{"compound": "O vacancy near the Al₂O₃/Ga-terminated GaAs(001) interface", "system": "5.9 Å into the amorphous Al2O3 from interface 2, the lower cation-terminated (001) face of GaAs against Al2O3, at a site bonded to 3 Al", "method": "HSE06", "remark": "one site in one model; one charge is only metastable; the glass itself may hold the carrier; includes a wider rearrangement of the stack; a lower structure may be missing; this method missed its lab check", "trap energy ET − EV for the +2/0 transition, with respect to the GaAs valence band [eV]": 1.58, "E_CBM(GaAs) − ε(+2/0) [eV]": -0.33, "Fermi level above the amorphous Al₂O₃ VBM at which charge states +2 and 0 have equal formation energy [eV]": 4.31, "trap level (+2/0) below EC of a-Al₂O₃ [eV]": 1.13}